First-principles data

- CsBiN (space group C2/m, No. 12), under biaxial strain of +1% in the (010) plane: r2SCAN mean atomic volume 38 Å³/atom
- ZnGeO₃ (space group Amm2, No. 38), [010] axis strained uniaxially by +1.6%: r²SCAN+D3(BJ)-ATM calculated VBM–CBM gap 2.1 eV
- CsRbCaCl₄ (space group I4mm, No. 107), under biaxial strain of +2.4% in the (001) plane: r2SCAN out-of-plane strain ε_⊥ for the (001) orientation -1.146 %
- CuO (space group F4̄3m, No. 216): PBEsol calculated VBM–CBM gap 0.0 eV